- ZnHgF4(100) slab (Cmmm), 3.5 Å thick: DFT-LDA conduction band minimum below the vacuum level 6.68 eV
- Zn2SSe(11-20) slab (P3m1), 5.8 Å thick: HSE06@PBE conduction band minimum below the vacuum level 3.17 eV
- Ca3NAs (Pnma), (001) surface, 6.6 Å film: GGA-PBEsol conduction band minimum below the vacuum level 1.60 eV
- ZnO(10-10) slab, 5.6 Å thick: GGA-PBEsol conduction band minimum below the vacuum level 4.56 eV; vs measured: electron affinity = 4.6 eV (single crystal, (10-10) face, sputtered and annealed, extrapolated to time zero after annealing, ARUPS)
- Ge3Si(100) slab (P-4m2), 9.9-Å-thick slab passivated with hydrogen: GGA-PBEsol conduction band minimum below the vacuum level 3.48 eV
- Zr2MgO5(001) slab (Cmcm), 15.6 Å thick: PBE+rVV10L conduction band minimum below the vacuum level 1.65 eV
- Zn4MgS5, thin film exposing the (11-20) face, thickness t ≈ 8 Å (ordered-cell indices): revPBE conduction band minimum below the vacuum level 3.40 eV
- GaInSSe (R3m), 2D form, layer number N = 1: PBE+D3(BJ) (remark: doubtful) conduction band minimum below the vacuum level 4.49 eV
- Zn5MgO6(10-10) slab (P31m), 14.6 Å thick: HSE06@PBE conduction band minimum below the vacuum level 4.58 eV
- Bi2Se3, 2D form: r2SCAN+rVV10 conduction band minimum below the vacuum level 4.99 eV
- ZnHgCdS3(010) slab (Imm2), 4.0 Å thick: PBE+D3(BJ) conduction band minimum below the vacuum level 3.64 eV
- Mg2SSe(11-20) slab (P3m1), 4.1 Å thick: GGA-PBEsol conduction band minimum below the vacuum level 2.98 eV
- Sb2S3 (Pnma), 2D form, layer number N = 1: PBE0@PBE conduction band minimum below the vacuum level 3.63 eV
- Li4OI2 (I4/mmm), sheet, 3 layers: PBEsol+D3(BJ) conduction band minimum below the vacuum level 1.76 eV
- PtS2, 2D form: optB88-vdW conduction band minimum below the vacuum level 4.78 eV
- HfSSe (P3m1), 2D form, 2L: r2SCAN+rVV10 (remark: doubtful) conduction band minimum below the vacuum level 5.01 eV